Computed values

HSE03 gives Sc5Sb4S (I4/mmm, No. 139) a computed electronic band gap of 0.00 eV.